{"formula": "anti-Ruddlesden-Popper Ba4Sb2O", "case": "under uniaxial strain of -1.5% in the [110] direction", "xc": "r2SCAN meta-GGA", "mean transverse strain [%]": 0.382}
{"formula": "GaAl3N4", "sg": "P3m1", "case": "-1.6% uniaxial strain along [0001]", "xc": "DFT (PBEsol)", "mean transverse strain [%]": 0.344}
{"formula": "rhombohedral PtCoOSe", "sg": "R3m", "case": "under uniaxial strain of +0.75% in the [1-100] direction", "xc": "DFT (PBE)", "mean transverse strain [%]": -0.211}
{"formula": "Mo2SeTe3", "sg": "P3m1", "case": "+2% uniaxial strain along [11-20]", "xc": "PBE+D3(BJ)", "mean transverse strain [%]": -0.387}
{"formula": "β-LaSc3B4O12", "sg": "R32", "case": "-2% uniaxial strain along [1-100]", "xc": "DFT (PBEsol)", "mean transverse strain [%]": 0.789}
{"formula": "ilmenite-type magnesium metagermanate", "sg": "R-3", "case": "under uniaxial strain of +0.75% in the [11-20] direction", "xc": "DFT-LDA", "mean transverse strain [%]": -0.202}
{"formula": "rhombohedral Sc2InAl2N5", "sg": "R-3m", "case": "under uniaxial strain of +2% in the [0001] direction", "xc": "DFT (PBEsol)", "mean transverse strain [%]": -0.330}
{"formula": "Sc3In2N5", "sg": "I4/mmm", "case": "+0.75% uniaxial strain along [001]", "xc": "DFT (PBE)", "mean transverse strain [%]": -0.199}
{"formula": "In2GaPAs2", "sg": "P3m1", "case": "+2% uniaxial strain along [0001]", "xc": "DFT (PBEsol)", "mean transverse strain [%]": -0.435}
{"formula": "27R-carborundum", "case": "under uniaxial strain of +3.6% in the [1-100] direction", "xc": "DFT (PBEsol)", "mean transverse strain [%]": -0.498}
{"formula": "hexagonal zinc telluride (ZnTe)", "sg": "P6_3mc", "case": "under uniaxial strain of +0.5% in the [0001] direction", "xc": "DFT (PBEsol)", "mean transverse strain [%]": -0.113}
{"formula": "tetragonal BaCdBiF", "sg": "P4/nmm", "case": "under uniaxial strain of -2% in the [001] direction", "xc": "DFT (PBE)", "mean transverse strain [%]": 0.546}